{"compound": "Ag2Cu(SeO3)2", "space_group": "C2/m, no. 12", "method": "r2SCAN+rVV10 shifted to the HSE06 gap", "static index of refraction (electronic only)": 2.02, "electronic contribution to the dielectric constant": 4.08, "refractive index at 589 nm": 2.10, "birefringence Δn at long wavelengths": 0.179, "birefringence Δn at 589 nm": 0.226, "Abbe number": 14}
{"compound": "Ir2CuInB", "space_group": "P4/mmm, no. 123", "method": "r²SCAN", "iridium 5d density of states at the Fermi energy per eV per iridium atom": 0.23, "copper 3d density of states at the Fermi energy per eV per copper atom": 0.072, "indium 5s density of states at the Fermi energy per eV per indium atom": 0.023, "indium 5p density of states at the Fermi energy per eV per indium atom": 0.15, "boron 2p density of states at the Fermi energy per eV per boron atom": 0.10}
{"compound": "Sr2IrAu3Ge4", "space_group": "P-4m2, no. 115", "method": "r²SCAN", "main component Vzz of the EFG tensor at Sr [×10²¹ V/m²]": -1.15, "ηQ(Sr)": 0.41, "Sr NQCC (absolute value) [MHz]": 8.50, "highest NQR transition frequency for Sr [MHz]": 1.40}
{"compound": "C17H16O4", "space_group": "P1, no. 1", "method": "r2SCAN+rVV10", "effective mass of electrons [m_0]": 6.50}
{"compound": "GdPtGe", "space_group": "Pnma, no. 62", "method": "r²SCAN", "theoretical SOC-corrected band gap [eV]": 0.00}
{"compound": "ZrNbRu2", "space_group": "P4/mmm, no. 123", "method": "r²SCAN", "450 nm reflectance [%]": 56, "550 nm reflectance [%]": 54, "633 nm reflectance [%]": 52, "650 nm reflectance [%]": 51}
{"compound": "Y3Mg3PtGa2", "space_group": "P-62m, no. 189", "method": "r²SCAN", "yttrium 4d density of states at the Fermi energy per eV per yttrium atom": 0.89, "platinum 5d density of states at the Fermi energy per eV per platinum atom": 0.14, "gallium 4s density of states at the Fermi energy per eV per gallium atom": 0.011, "gallium 4p density of states at the Fermi energy per eV per gallium atom": 0.52}
{"compound": "Ag3RhF6", "space_group": "C2/m, no. 12", "method": "r2SCAN + SOC", "split-off energy Δso [eV]": 0.15, "valence-band spin splitting [meV]": 0.00, "spin-splitting coefficient αVB [eV Å]": 0.00, "CB spin splitting [meV]": 0.00, "conduction-band spin-splitting coefficient α [eV Å]": 0.00}
{"compound": "Nd3Ni2Sn7", "space_group": "Cmmm, no. 65", "method": "r²SCAN", "volume [Å³ per atom]": 24.0}
{"compound": "K2NpI6", "space_group": "R-3, no. 148", "method": "r2SCAN+rVV10", "conduction-band density-of-states effective mass [m_0]": 10, "300 K effective density of conduction-band states NC [per cm³]": 8.2e+20, "separation between the lowest conduction band and the next one of the same spin [eV]": 0.00, "effective mass of holes [m_0]": 9.5, "valence-band density-of-states effective mass [m_0]": 12, "effective density of states for holes at room temperature [per cm³]": 1.1e+21}
{"compound": "Ti5VZn4", "space_group": "P4/mmm, no. 123", "method": "r²SCAN", "density of states at the Fermi energy [per eV per atom]": 0.42}
{"compound": "Zr2V3Ru", "space_group": "P6_3/mmc, no. 194", "method": "r²SCAN", "volume [Å³ per atom]": 16.5}